Simulation summary

When a Pt_Al center in B2 AlPd (6.25% Pt-doped) is calculated with DFT-HSE06, the density of states within about 0.4 eV of the Fermi level is 0.221 states/eV per atom.
When the (100) surface of Hg3Zn2Te5 [C2] (5.0 Å film) is calculated with HISS, the ionization potential is 5.78 eV.